Computed values

Q: What does r2SCAN, with a whole hole give for FeB-type YNi (element: Ni, hole: whole)?
A: The first inflection of the Ni K edge with a whole hole is 8340.5 eV, the first peak of the Ni K edge with a whole hole is 8341.5 eV, the cross-section at the first peak of the Ni K edge with a whole hole is 0.021 Mb and the tallest peak of the Ni K edge with a whole hole is 8354.5 eV.